Simulation summary

cubic Ra2MgMoO6 in Fm-3m, cubic / DFT (r2SCAN) / closest Mo–O contact distance 1.94 Å / closest Mg–O contact distance 2.17 Å / closest Ra–O contact distance 2.91 Å
tetragonal CsK2AuO in P4/mmm, tetragonal / r2SCAN+SOC / spin splitting of the valence band 0.00 meV / k-linear spin-splitting coefficient of the valence band 0.00 eV Å / conduction band spin-splitting energy 0.00 meV / spin-splitting strength α in the conduction band 0.00 eV Å